Simulation summary

Compound & Symmetry & System & Theory & Median mean free path of heat-carrying phonons [nm] & Thermal-conductivity-weighted median phonon group velocity [km s⁻¹] & Thermal-conductivity-weighted median phonon lifetime [ps] \\
\hline
Cd5Se4S & P3m1 & at 300 K & r2SCAN+rVV10 & 84 & 1.5 & 46 \\
cubic AgIn₅O₈ & F4̄3m & at 300 K & r2SCAN & 5.1 & 2.0 & 3.0 \\
monoclinic Cd₂As₃I & C2/c & at 300 K & r2SCAN+rVV10 & 49 & 1.7 & 30 \\
trigonal BaTaSbO₆ & P3̄1c & at 600 K & r2SCAN & 9.2 & 2.5 & 4.5 \\